DFT results

Crystal & Symmetry & Case & Functional & Remark & Result \\
\hline
2H-YCuO2 & P63/mmc & - & r²SCAN & doubtful: two programs disagree under PBEsol & absorption index k at 193 nm 0.955 \\
HSbSe2 & C2/m & - & rev-vdW-DF2 & - & absorption index k at 193 nm 1.425 \\
Au & Fm$\bar{3}$m & biaxial ε$_{∥}$ = +1.5%, (111) plane & r²SCAN & - & absorption index k at 193 nm 1.317 \\
Sr$_{2}$SI$_{2}$ & P$\bar{3}$m1 & - & rev-vdW-DF2 & - & absorption index k at 193 nm 1.412 \\
β-BaHfP$_{2}$O$_{8}$ & - & - & GGA-PBEsol & - & absorption index k at 193 nm 0.544 \\
ordered Al$_{2}$Te$_{0.5}$Se$_{2.5}$ & C2 & - & GGA-PBEsol & - & absorption index k at 193 nm 2.739 \\
RbBaP & F$\bar{4}$3m & - & GGA-PBEsol & - & absorption index k at 193 nm 1.821 \\
GeO$_{2}$ & Ama2 & - & GGA-PBEsol & doubtful: two programs disagree under PBEsol & absorption index k at 193 nm 0.654 \\
AsF$_{3}$ & Ama2 & - & G0W0+BSE & - & absorption index k at 193 nm 0.000 \\
BaSrAgP & F$\bar{4}$3m & - & GGA-PBEsol & - & absorption index k at 193 nm 1.781; refractive index difference n$_{e}$ − n$_{o}$ 0.000 \\
HSbS$_{2}$ & C2/m & - & rev-vdW-DF2 & - & absorption index k at 193 nm 1.797 \\
TlZnI$_{3}$ & C2/m & - & AK13 & - & absorption index k at 193 nm 1.566; long-wavelength index of refraction (isotropic average) 2.003 \\
Cs$_{2}$KRhCl$_{6}$ & Fm$\bar{3}$m & - & GGA-PBEsol & - & absorption index k at 193 nm 0.337 \\
KNiGaF$_{6}$ & P312 & - & r²SCAN & doubtful: two programs disagree under PBEsol & absorption index k at 193 nm 0.241 \\
Cs$_{6}$BiSbSe$_{6}$ & R3m & - & GGA-PBEsol & - & absorption index k at 193 nm 1.505 \\
ordered In$_{0.5}$Al$_{0.5}$WO$_{4}$ & P$\bar{3}$m1 & - & HSE & doubtful: two programs disagree under PBEsol & absorption index k at 193 nm 0.331 \\
AgYF$_{4}$ & P4/mmm & - & GGA-PBEsol & - & absorption index k at 193 nm 0.266 \\
Hf6PtAl2 & P-62m & - & GGA-PBEsol & doubtful: two programs disagree under PBEsol & absorption index k at 193 nm 2.041 \\
LiSeAsS & Cm & - & GAM & - & absorption index k at 193 nm 1.418 \\
Ca$_{2}$ZnO$_{2}$I$_{2}$ & C2/m & - & GGA-PBEsol & - & absorption index k at 193 nm 1.890 \\
Ca$_{2}$RuO$_{4}$ & Cmce & at a pressure of 8 GPa & GGA-PBEsol & doubtful: two programs disagree under PBEsol & absorption index k at 193 nm 1.115 \\
LaAlTa2O8 & P2 & - & GGA-PBEsol & doubtful & absorption index k at 193 nm 1.183 \\
Ga4Al4P5As3 & Pmm2 & at 8 GPa & M11-L & doubtful & absorption index k at 193 nm 2.912 \\
NbRh$_{2}$Zn & I4/mmm & strained +5.4% in shear between [001] and [110] & GGA-PBEsol & doubtful: two programs disagree under PBEsol & absorption index k at 193 nm 2.372 \\